{"formula": "Tl3VSe2S2", "sg": "No. 42", "xc": "r2SCAN+SOC", "energy of mixing from Tl3VS4 and Tl3VSe4 in the I-43m structure [meV/atom]": -1.602}